Formula & Case & Functional & Remark & Forward activation barrier starting from the adsorbed reactant [eV] & Saddle-point energy relative to the separated reactants [eV] & Energy barrier of the back reaction from the adsorbed products [eV] & max_(i<j) (E$_j$ − E$_i$) along the reaction path, including desorption [eV] \\
\hline
α-cristobalite SiO$_2$(101) slab with a surface concentration of 4.9 F atoms per nm² & ligand transfer F* + Si(CH3)3(OCH3) → OCH3* + SiF(CH3)3, which hands OCH3 to a top Si atom (originally bonded to 3 O and 1 F), 1.63 nm² surface cell & ωB97M-V//r²SCAN+rVV10 & r2SCAN+rVV10 missed its lab check on barriers; a higher saddle may lie on the way & 1.10 & 0.62 & 1.25 & 1.10 \\